{"compound": "Hf1 Hg1 Se2", "space_group": "P3m1", "method": "HSE06 hybrid DFT", "remark": "doubtful: it includes the strain energy of another functional's geometry", "E_f [eV/atom]": -1.14}
{"compound": "ordered InP0.5As0.5", "space_group": "Pmc21", "method": "PBEsol+D3(BJ)", "computed smallest direct gap [eV]": 0.294}
{"compound": "Al1 Au2 Cd1", "space_group": "P4/mmm", "method": "r2SCAN meta-GGA", "density of states within about 0.2 eV of the Fermi energy [states/eV per atom]": 0.250, "average Fermi velocity [10⁵ m/s]": 12.01, "intraband plasma frequency ω_p (isotropic average) [eV]": 7.857, "intraband plasma frequency ω_p (E ∥ ab) [eV]": 7.962, "c-axis unscreened plasma energy [eV]": 7.643, "direction-averaged ρλ [10⁻¹⁶ Ω m²]": 10.61}
{"compound": "Fe5 W3", "space_group": "P4/mmm", "method": "r2SCAN meta-GGA", "volume [A^3/atom]": 13.1}
{"compound": "Bi3 Cs1 Mg4", "space_group": "P4/mmm", "method": "vdW-DF3-opt1", "volume [A^3/atom]": 32.8}
{"compound": "Ca1 Hf1 O6 Sb2", "space_group": "R3", "method": "HSE06 hybrid DFT", "computed smallest direct gap [eV]": 4.551}
{"compound": "Cl4 Na1 O1 Sb1", "space_group": "C2/m", "method": "SevenNet-0+D3(BJ) (machine-learned potential)", "polycrystalline shear modulus in the Voigt-Reuss-Hill approximation [GPa]": 11.78, "E_VRH [GPa]": 30.33, "Poisson's ratio (Hill)": 0.288}
{"compound": "Bi3 Cl1 O4", "space_group": "P4/mmm", "system": "on the lattice of Bi3O4Br", "method": "r2SCAN meta-GGA", "static k value": 50.5}
{"compound": "Cu2ZnIn2Se4S", "space_group": "Cm", "method": "HSE12s+SOC", "volume [A^3/atom]": 23.9}
{"compound": "Al1 Cr2 Mn3", "space_group": "P4/mmm", "system": "+3% biaxial strain in the (001) plane", "method": "HSE06 hybrid DFT", "remark": "without LO-TO splitting", "highest optical phonon frequency at Γ [cm^-1]": 431}
{"compound": "BeCuAs", "space_group": "R-3m", "method": "DFT (PBEsol)", "harmonic average of the effective mass of holes over crystal directions [m_e]": 0.186, "polycrystalline shear modulus in the Voigt-Reuss-Hill approximation [GPa]": 35.50, "E_VRH [GPa]": 95.87, "C11 [GPa]": 168.1, "C12 [GPa]": 88.82}
{"compound": "Al2 As1 Bi1", "space_group": "I-42d", "method": "DFT-LDA", "lowest zone-center optical phonon frequency (negative if imaginary) [cm^-1]": 58.29}
{"compound": "delta-Pd2Al3", "space_group": "P-3m1", "method": "r2SCAN meta-GGA", "E_f [eV/atom]": -0.81}
{"compound": "Al3 Cu1 Ga2 O8", "space_group": "Imm2", "method": "DFT (PBEsol)", "polycrystalline shear modulus in the Voigt-Reuss-Hill approximation [GPa]": 78.77, "E_VRH [GPa]": 208.1, "highest zone-center phonon frequency of the computed cell [cm^-1]": 743.8, "formation energy referenced to the F-43m phases of CuGa5O8 and CuAl5O8 [meV atom⁻¹]": 26.11, "Poisson's ratio (Hill)": 0.321, "polycrystalline longitudinal sound velocity [km/s]": 7.691}
{"compound": "Cs1 Cu1 I2", "space_group": "P4/nmm", "method": "r2SCAN meta-GGA", "remark": "without LO-TO splitting", "highest optical phonon frequency at Γ [cm^-1]": 154}
{"compound": "Cs1 H4 K1 Rb2", "space_group": "Cmmm", "method": "OFR2", "E_f [eV/atom]": -0.23}
{"compound": "Hf1 Pt1 Se6 Zr1", "space_group": "Cm", "method": "DD-RSH-CAM", "computed smallest direct gap [eV]": 1.271}
{"compound": "Bi3ScSe3Te3", "space_group": "R3m", "method": "PET-MAD-S 1.6+D3(BJ) (machine-learned potential)", "C44 [GPa]": 17.98, "Poisson's ratio (Hill)": 0.263}
{"compound": "Ba1 F6 V1", "space_group": "R-3m", "method": "DFT (PBEsol)", "remark": "without LO-TO splitting", "highest optical phonon frequency at Γ [cm^-1]": 606}
{"compound": "Al1 Ga2 N1 P2", "space_group": "Imm2", "system": "-2% biaxial strain in the (001) plane", "method": "N12", "computed band gap E_g [eV]": 0.33}
{"compound": "silver zinc phosphate", "space_group": "I-4", "method": "MACE-MPA-0 (machine-learned potential)", "C44 [GPa]": 26.06, "Poisson's ratio (Hill)": 0.337, "polycrystalline longitudinal sound velocity [km/s]": 4.265, "speed of sound (shear waves, polycrystal) [km/s]": 2.116, "Debye temperature derived from elastic moduli [K]": 290.3}
{"compound": "Ga1 In2 Lu1 O6", "space_group": "P-6m2", "method": "DFT (PBEsol)", "effective mass of electrons [m_e]": 0.21}
{"compound": "C1 La1 Mo2 Sn2", "space_group": "P4/mmm", "method": "HSE06 hybrid DFT", "K_0 [GPa]": 149}
{"compound": "ordered GaP0.8Sb0.2", "space_group": "Cm", "method": "MACE-MPA-0 (machine-learned potential)", "lowest zone-center optical phonon frequency (negative if imaginary) [cm^-1]": 64.69}